Computed values

Task: estimate the PBEsol on HSE06 geometries result for technetium substituting for gallium in α-gallium nitride (charge +1, spin 1/2, about Cs symmetry, nucleus: Ga with 4 N at 1.93 to 1.97 Å, 3.26 Å from the atom with the most spin, mean of 2 alike).
Answer: C_Q(⁶⁹Ga) 11.5 MHz and integrated spin magnetization in the atom's Voronoi volume 0.002 electrons